r²SCAN gives AgGaSn2 (No. 123) an average volume per atom of 22.3 Å^3/atom.

r²SCAN predicts that Sr2CdWO6 (No. 14) has an average atomic basin volume of strontium from Bader analysis of 16.3 Å3, an average atomic basin volume of cadmium from Bader analysis of 13.7 Å3, an average atomic basin volume of tungsten from Bader analysis of 8.5 Å3 and an average atomic basin volume of oxygen from Bader analysis of 13.6 Å3.